Computed values

[DFT (r2SCAN)] HfO2 in Pca21, C migration by the vacancy mechanism, path: the lowest for long-range travel along one line, on O's site, paired with a vacancy of O, charge -2 (remark: a rival form or path lies close; it may have changed its form; not checked against measurements): migration barrier at -2% biaxial strain in the (001) plane = 3.373 eV, migration barrier at +2% biaxial strain in the (001) plane = 2.490 eV
[DFT (r2SCAN)] beta-Ga2O3 in C2/m, Ca migration by the interstitial mechanism, path: the lowest for long-range travel along one line, charge +2 (remark: a rival form or path lies close; it may have changed its form; not checked against measurements): migration barrier at -2% biaxial strain in the (001) plane = 1.245 eV